First-principles data

With scalar-relativistic r²SCAN, we obtain for a pair of neutral B and Xe atoms in vacuum (unrestricted formalism, lowest electronic state obtained) a net number of unpaired spins at a separation of 2.8 Å of 1 and a net number of unpaired spins at a separation of 3 Å of 1. Calculations on an isolated pair of neutral Ar and Cr atoms (lowest electronic state found, positive if the Cr end is positive) with scalar-relativistic r²SCAN yield a net electric dipole at a pair distance of 0.2 Å of -3.69 D, a net electric dipole at a pair distance of 0.25 Å of -3.70 D, a net electric dipole at a pair distance of 0.3 Å of -4.01 D, a net electric dipole at a pair distance of 0.35 Å of -3.12 D, a net electric dipole at a pair distance of 0.4 Å of 1.14 D and a net electric dipole at a pair distance of 0.45 Å of 3.21 D. Calculations on a C atom (bonded to 3 H and Si; C-Si 1.85 Å) of intact adsorbed SiMe3(NHSiMe3) on dried amorphous SiO2 surface with strained, exposed Si and a free OH density of 1.4 nm⁻² (surface coverage 0.69 nm⁻²) with r²SCAN on r²SCAN+rVV10 geometries (remark: one small patch, and a learned potential made the glass; the surface is metastable, as it has a lower form) yield a ground-state QTAIM charge of C of -0.80 e, a Bader charge of C with the core hole (hole charge included) of -1.42 e and a core-hole-induced increase in the adsorbate's Bader electron count (overestimates CT) of 0.07. Calculations on (B, Y) co-doped layered hexagonal AlN with 12.5% B and 12.5% Y on the cation sites, layers held flat (unstressed, disorder represented by a single Al36B6Y6N48 quasirandom cell) with DFT-PBEsol (remark: not checked against measurements) yield a unit-cell dimension a of 3.402 Å and a lattice parameter c of 4.181 Å. Calculations on the C–Ga complex (C_i–Ga_Si) in diamond cubic Si (charge 0, spin 1/2, about C2v symmetry, nucleus: Si with 4 Si at 2.34 to 2.36 Å, 5.25 Å from the atom with the most spin, mean of 4 alike) with DFT-HSE06 (remark: the isotropic part lacks core polarization) yield a ²⁹Si A-tensor principal component of least magnitude of -10.5 MHz, a ²⁹Si A-tensor principal component of second-largest magnitude of -10.9 MHz and a largest-magnitude principal value of the ²⁹Si hyperfine tensor of -15.0 MHz. With B3LYP-D4/C-PCM with no outer waters, we obtain for [RuF4(OH)(H2O)]⁻(aq) (octahedral, spin multiplicity 3) a highest vibrational wavenumber in the harmonic approximation of 3796 1/cm. Calculations on a C atom (in C4H10AlO; bonded to H, O and 2 C) of reacted AlMe2(OiPr) (split into C4H10AlO (on Ru) and CH4 (with H from the slab, with no bond to the surface)) on Ru(0001) surface with a monolayer of hydrogen adsorbed at fcc hollow sites (surface coverage 0.99 nm⁻²) with PBEsol ΔSCF on r²SCAN+rVV10 geometries (remark: not checked against measurements; other products may be lower) yield a core-level C 1s binding-energy shift (relative to C bonded to H, O and 2 C in gaseous AlMe2(OiPr), after adding the adsorbate-free surface's work function) of -0.94 eV. With PBEsol on HSE06 geometries, we obtain for an O self-interstitial (O_i) in InGaZnO4 (space group P2/m, No. 10) (Ga and Zn ordered in rows, charge +1, spin 1/2, about Cs symmetry, nucleus: In with 6 O at 2.09 to 2.27 Å, 2.99 Å from the atom with the most spin, mean of 2 alike) (remark: the state is in doubt) an e²Qq/h of ¹¹⁵In of 178 MHz and a local spin population from Voronoi analysis of 0.006 electrons. With RPBE ΔSCF on r²SCAN+rVV10 geometries, we obtain for an F atom (bonded to W; one of 3 alike) of intact adsorbed WF6 on bare Rh(111) (coverage 1.01 per nm²) (remark: not checked against measurements) a F 1s BE shift (after adding the work function of the surface without adsorbates, reference: F attached to W in WF6 vapor) of -4.51 eV. With optB88-vdW//rev-vdW-DF2, we obtain for the reaction AlFI* → AlI* + F* on Al/Co-terminated CoAl(110) (remark: this method puts whole depositions too far uphill; a bond is so stretched that an adsorbate may be little more than its pieces) a reaction energy at infinite separation of the adsorbed species of 1.24 eV. Calculations on HF* dissociation to F* + H* over the Si-terminated C54-TiSi2(111) slab with RPBE//rev-vdW-DF2 yield a reaction barrier measured from the adsorbed reactant of 0.49 eV and a transition-state level on the energy profile, with the gas-phase reactant as zero of 0.43 eV. With DFT (LDA), we obtain for Gd-substituted wurtzite AlN (8.33% cation-site substitution) (ε = 0% (biaxial), (0001) film, Al44Gd4N48 SQS supercell, collective wurtzite-to-wurtzite inversion via the layered-hexagonal geometry) a c-axis spontaneous polarization, half the polarization change on switching of 128.2 μC/cm².